CuCl2(001), top Cu atom (originally bonded to 4 Cl) carrying 1 CH3COO (the surface has 1 Cl fewer), 1.67 nm² cell by r2SCAN+rVV10 (remark: a lower magnetic state may exist) -> Bader charge of the Cu atom 1.07 e, net Bader charge of all ligands -0.59 e, distance the Cu atom is displaced outwards 0.38 Å, minimum Cu-surface bond length 2.28 Å, remaining back-bond count of the Cu atom to the surface 3